formula & case & functional & remark & result \\
\hline
InAs (F-43m) with Si on 3.12% of the In sites (5.6×10²⁰ cm⁻³) & periodic array of neutral dopants, at the undoped r2SCAN+rVV10 lattice, no spin-orbit coupling & r²SCAN & the same calculation in HSE06 missed its lab check & theoretical doping-induced band gap change between the host-like band edges -0.064 eV \\
Si(100)-(2×1), with one H on each dimer atom & etch step (*Si)2(*SiH)Si(OCH3) + H2O(g) → (*Si)2Si(OCH3)(OH) + *SiH2 (H2O breaking the Si-Si dimer bond), 1.18 nm² cell & rev-vdW-DF2//r²SCAN+rVV10 & not checked against measurements & energy of adsorption before reaction (negative = favourable) -0.33 eV; product energy relative to the separated reactants -0.92 eV \\